First-principles data

The etch step (*O)2SiF2 + HF(g) + H2O(g) → (*O)SiF3 + *OH + H2O(g) (HF breaking the Si-O back bond, with H2O as the proton's relay; once the site has reacted with 1 HF) on hydroxylated α-quartz SiO2(10-10) with 7.6 vicinal silanols nm⁻² (1.31 nm² surface cell) was studied in HSE06-D3(BJ)//r2SCAN+rVV10 with a CCSD(T) cluster correction (remark: not checked against measurements; a better way to the gas may need less), where its desorption energy E_des of the volatile product equals -0.03 eV.